Computed values

With GW (G0W0@LDA), we obtain for Cu2O [Pn-3m] a theoretical E<sub>gap</sub> of 1.33 eV. Experimentally, it has a band gap of 2.16 eV.